DFT results

InGaZnO$_{4}$ with an amorphous structure, O atom (bonded to 1 In, 1 Ga and 2 Zn; 3.83 Å from the defect) at an O vacancy holding two H (charge +2; as one H on metal and a hydroxyl; the missing O was bonded to 1 Ga and 3 Zn; nearest metals Zn at 1.8 Å, Zn at 1.9 Å, Zn at 2.7 Å, Ga at 3.1 Å and In at 3.4 Å) by LAK on r²SCAN geometries (remark: such values missed their lab check; a learned potential made the glass) => ¹⁷O quadrupolar coupling constant C_Q 3.42 MHz